Computed values

DyFeO3 (Pnma), (100) surface; the study of adsorption in HSE06 (starting from r²SCAN's structures); adsorption energy of H by HSE06 -0.80 eV
Ca16InV15O48 (P-1); r²SCAN+U; volume 11 Å³/atom